Computed values

Q: What does r2SCAN+rVV10 give for PdNiReSe₆ (space group P312, #149) (in the MnNiPdSe₆ lattice)?
A: The average nearest-neighbor distance is 2.445 Å and the Re-site bond length averaged over the 6 nearest neighbours is 2.474 Å.

Task: estimate the GGA-PBEsol result for Pd₂MgO₃ (space group C2/m, #12) (in the MgNi₂O₃ lattice).
Answer: average nearest-neighbor distance 2.022 Å and Pd-site bond length averaged over the 6 nearest neighbours 2.117 Å

Q: What does r²SCAN give for GaZnAu₂La (space group I4̄m2, #119) (in the SrAu₂ZnGa lattice)?
A: The average nearest-neighbor distance is 2.768 Å and the La-site bond length averaged over the 16 nearest neighbours is 3.477 Å.

Q: What does r²SCAN give for Al₄Hf₂La (space group I4/mmm, #139) (in the LaNb₂Al₄ lattice)?
A: The average nearest-neighbor distance is 2.760 Å and the Hf-site bond length averaged over the 10 nearest neighbours is 2.869 Å.

Q: What does r²SCAN give for TeSO₆ (space group R3̄, #148) (in the TeSeO₆ lattice)?
A: The average nearest-neighbor distance is 1.728 Å and the S-site bond length averaged over the 6 nearest neighbours is 1.691 Å.

Q: What does r²SCAN give for WAsO₄ (space group Amm2, #38) (remark: doubtful: two programs disagree under PBEsol)?
A: The average nearest-neighbor distance is 1.809 Å and the length of lattice vector a is 6.497 Å.

Task: estimate the r²SCAN result for AgAlBaGe₂ (space group I4̄m2, #119) (in the BaMgAgGe₂ lattice).
Answer: average nearest-neighbor distance 2.873 Å and Al-site bond length averaged over the 4 nearest neighbours 2.716 Å

Task: estimate the r²SCAN result for Sc₂Si (space group P6̄2m, #189) (in the Ti₂Si lattice).
Answer: average nearest-neighbor distance 2.592 Å and Sc-site bond distance averaged over the first neighbor shell 2.757 Å